Formula & Symmetry & experiment & Theory & Remark & ΔE_f [eV per atom] \\
\hline
Ce4Pd8CuPtGa6 & #121 & - & PBEsol & - & -0.68 \\
La3SnSb2 & #71 & - & r²SCAN & - & -1.24 \\
In4GaP4As & #119 & - & PET-MAD-S 1.6 (machine-learned potential) & - & -0.38 \\
Mg2Sc2Cu & #139 & - & HSE06 & doubtful: it includes the strain energy of another functional's geometry & -0.15 \\
CuAl3 & #166 & - & HSE06 & doubtful: it includes the strain energy of another functional's geometry & -0.05 \\
Ir2CuO6 & #136 & - & SOGGA & doubtful: it includes the strain energy of another functional's geometry & -0.75 \\
Cu3Ag2Cd & #65 & - & r²SCAN & - & 0.10 \\
ScTe3 & #63 & - & PET-OMat-S (machine-learned potential) & doubtful: it includes the strain energy of another functional's geometry & -0.69 \\
TiSnTaS6 & #8 & - & HSE06+D3(BJ) & doubtful: it includes the strain energy of another functional's geometry & -1.10 \\
Cs2SrZn2Se4 & #12 & - & MS0 & doubtful: it includes the strain energy of another functional's geometry & -1.28 \\
Mg2Y3Au3In & Amm2 & - & PBEsol & - & -0.75 \\
cubic yttrium sesquioxide & - & formation enthalpy -1906.7 kJ/mol & r2SCAN+D3(BJ) & - & -3.94 \\
RbHgBr3 & #12 & - & rSCAN & doubtful: it includes the strain energy of another functional's geometry & -1.26 \\
Ac4Cu4O4Se3S & #107 & - & PBEsol & - & -2.05 \\
TaSn2PtSe8 & #6 & - & rVV10 & - & -0.39 \\
La2RuFeSi4 & #38 & - & PBEsol & - & -0.77 \\
Zr2TaSiC4 & #156 & - & r²SCAN & - & -0.19 \\
La2MnNiO6 & P21/c & - & PBEsol & - & -2.54 \\
CaAuGa & #44 & - & rMS-RPBEl & doubtful: it includes the strain energy of another functional's geometry & -0.73 \\
Os4Si3Ge & #146 & - & r²SCAN & - & -0.25 \\
In3GaSb2As2 & #38 & - & WC & - & -0.07 \\
Ba8Ir4CuAu3 & #160 & - & PET-OMat-S (machine-learned potential) & - & -0.25 \\
Ga2Al3P5 & Cm & - & HSE06 & - & -0.64 \\
Pd8Cd7AuBi2 & #5 & - & MACE-MPA-0 (machine-learned potential) & - & -0.26 \\